First-principles data

| compound | symmetry | case | theory | remark | result |
|---|---|---|---|---|---|
| YNbRh2Bi2 | Pmn21 | at 600 K | r2SCAN meta-GGA | - | upper cut-off frequency enclosing 50% of the integrated spectral thermal conductivity κ(ω) 44 cm⁻¹; upper cut-off frequency enclosing 90% of the integrated spectral thermal conductivity κ(ω) 85 cm⁻¹ |
| CuSrF4 | No. 140 | T/K = 300 | r2SCAN meta-GGA | - | upper cut-off frequency enclosing 50% of the integrated spectral thermal conductivity κ(ω) 51 cm⁻¹; upper cut-off frequency enclosing 90% of the integrated spectral thermal conductivity κ(ω) 150 cm⁻¹ |
| strontium aluminosilicate (SrAl2Si2O8) | No. 165 | - | r2SCAN meta-GGA | - | static k value 6 |
| ZnCa2P2 | No. 36 | - | r2SCAN meta-GGA | - | energy above the ground-state hull 0.0 meV/atom; atomization energy per atom 3.64 eV atom⁻¹; density ρ 3.14 g/cm³ |
| copper hydroxyfluoride (Cu(OH)F) | No. 14 | - | r2SCAN+rVV10 | - | energy above the ground-state hull 5 meV/atom; atomization energy per atom 3.88 eV atom⁻¹; density ρ 4.29 g/cm³ |
| I-Cu2MoS4 | I-42m | - | r2SCAN+rVV10 | - | vibrational Helmholtz energy A_vib at 50 K 42 meV/atom; vibrational Helmholtz energy A_vib at 100 K 39 meV/atom; vibrational Helmholtz energy A_vib at 200 K 24 meV/atom; vibrational Helmholtz energy A_vib at 298 K -2 meV/atom; vibrational Helmholtz energy A_vib at 600 K -120 meV/atom; vibrational Helmholtz energy A_vib at 1000 K -334 meV/atom |
| RuAl2 | Fddd | Ru 3d5/2 core level | HSE06 hybrid DFT | - | binding energy relative to the valence band maximum 278.27 eV |
| RuVAs | No. 216 | - | r2SCAN+SOC | The undoped crystal's own electrons and holes change the coefficient by 10 μV/K or more up to 10¹⁹ per cm³ at 600 K and up to 10²⁰ at 900 K, and the second set's often at heavier doping and lower temperature too. Those values, of which some even have their sign reversed, hang on the gap, and on giving electrons and holes the same relaxation time. r2SCAN usually makes a gap too narrow. HSE06 gives these bands a gap of 1.08 eV | undoped Seebeck coefficient at 300 K -128 μV/K; undoped Seebeck coefficient at 600 K -47 μV/K; undoped Seebeck coefficient at 900 K -32 μV/K |
| Cd4TeSe3 | Pmm2 | electrons | HSE06+SOC | - | highest power factor normalised by the relaxation time at 300 K 1.3 ×10¹⁰ W/(m K² s); highest power factor normalised by the relaxation time at 600 K 3.5 ×10¹⁰ W/(m K² s); highest power factor normalised by the relaxation time at 900 K 6.3 ×10¹⁰ W/(m K² s) |
| rubidium metaborate (RbBO2) | No. 167 | - | r2SCAN meta-GGA | - | theoretical minimum vertical gap between the valence and conduction bands 4.56 eV |
| AlCr3VS8 | R3m | at 600 K | r2SCAN meta-GGA | - | phonon thermal conductivity in the a direction inside one 100 nm grain 2.6 W/(m K); lattice thermal conductivity along the b axis within a single 100 nm grain 2.6 W/(m K); lattice thermal conductivity along the c axis within a single 100 nm grain 2.5 W/(m K) |
| Y2CaO4 | No. 62 | - | r2SCAN meta-GGA | - | average vibrational frequency of the calcium atoms 190 cm⁻¹; average vibrational frequency of the yttrium atoms 198 cm⁻¹; average vibrational frequency of the oxygen atoms 376 cm⁻¹ |
| BaAu2GeSe2S2 | C2 | - | r2SCAN+rVV10 and r2SCAN | - | frequency of the strongest IR mode 365 cm⁻¹; intensity of the strongest IR band 315 km/mol; infrared intensity sum 1259 km/mol; highest LO frequency of the IR-active modes 380 cm⁻¹ |
| BeZn2MgO4 | No. 121 | - | r2SCAN meta-GGA | - | frequency of the strongest IR mode 655 cm⁻¹; intensity of the strongest IR band 1540 km/mol; infrared intensity sum 4841 km/mol; highest LO frequency of the IR-active modes 805 cm⁻¹ |
| sillimanite-type lithium zinc fluorosulfate | - | - | r2SCAN meta-GGA | - | vibrational Helmholtz energy A_vib at 50 K 82 meV/atom; vibrational Helmholtz energy A_vib at 100 K 80 meV/atom; vibrational Helmholtz energy A_vib at 200 K 71 meV/atom; vibrational Helmholtz energy A_vib at 298 K 55 meV/atom; vibrational Helmholtz energy A_vib at 600 K -27 meV/atom; vibrational Helmholtz energy A_vib at 1000 K -189 meV/atom |
| aluminum arsenate (AlAsO4) | No. 82 | - | r2SCAN meta-GGA | - | mean force-constant self-term for Al 455 N/m; mean force-constant self-term for As 873 N/m; mean force-constant self-term for O 335 N/m |
| NbO-type tungsten mononitride | - | - | r2SCAN meta-GGA | - | temperature coefficient of resistivity at 300 K 0.39 % per K; volume resistivity at 77 K 2.8 micro-ohm cm; 8 nm wire resistivity at 300 K along the best of three axes 35 micro-ohm cm; current-weighted average electron MFP ⟨ℓ⟩ at 300 K 6.5 nm; Drude lifetime τD at T = 300 K 8.4 fs; electronic thermal conductivity from the Wiedemann–Franz law at 300 K 38 W/(m K) |
| orthorhombic copper(II) sulfide | No. 63 | - | r2SCAN+SOC | The undoped crystal's own electrons and holes change the coefficient by 10 μV/K or more up to 10²¹ per cm³ at 300 K, up to 10²¹ at 600 K and up to 10²¹ at 900 K, and the second set's often at heavier doping and lower temperature too. Those values hang on the overlap, and on giving electrons and holes the same relaxation time. r2SCAN can close a real gap. HSE06 gives these bands no gap | σc/τ (undoped, 300 K) 34 ×10¹⁸ per Ω m s; σc/τ (undoped, 600 K) 34 ×10¹⁸ per Ω m s; σc/τ (undoped, 900 K) 34 ×10¹⁸ per Ω m s |
| ordered Sr0.5Ca0.5F2 | No. 123 | - | r2SCAN meta-GGA | - | specific heat cv at 298 K 0.654 kJ/(kg K) |
| In4RhCa | No. 51 | - | HSE06+SOC | - | undoped a-axis Seebeck coefficient at 300 K 0 μV/K; undoped a-axis Seebeck coefficient at 600 K -1 μV/K; undoped a-axis Seebeck coefficient at 900 K -1 μV/K; thermoelectric power of the undoped crystal parallel to the b axis at 300 K 2 μV/K; thermoelectric power of the undoped crystal parallel to the b axis at 600 K 3 μV/K; thermoelectric power of the undoped crystal parallel to the b axis at 900 K 5 μV/K |
| SrInAlTe4 | P4/nbm | at 600 K | r2SCAN+rVV10 | - | 100 × F_cubic/F_harmonic at classical thermal displacements 27; four-phonon share of heat-carrying phonon scattering in per cent 14; percent of lattice heat conduction due to interband phonon tunneling 10 |
| scandium oxyorthosilicate (Sc2SiO5) | No. 141 | T/K = 300 | r2SCAN meta-GGA | - | 100 × F_cubic/F_harmonic at classical thermal displacements 14; four-phonon share of heat-carrying phonon scattering in per cent 8; percent of lattice heat conduction due to interband phonon tunneling 7 |
| HfSrN2 | No. 129 | - | r2SCAN meta-GGA | - | one-dimensional r.m.s. amplitude of vibration of strontium atoms at 0 K 0.043 Å; one-dimensional r.m.s. amplitude of vibration of hafnium atoms at 0 K 0.027 Å; one-dimensional r.m.s. amplitude of vibration of nitrogen atoms at 0 K 0.060 Å |
| MgFeVP4O14 | No. 1 | T/K = 300 | r2SCAN+U | - | upper cut-off frequency enclosing 50% of the integrated spectral thermal conductivity κ(ω) 60 cm⁻¹; upper cut-off frequency enclosing 90% of the integrated spectral thermal conductivity κ(ω) 169 cm⁻¹ |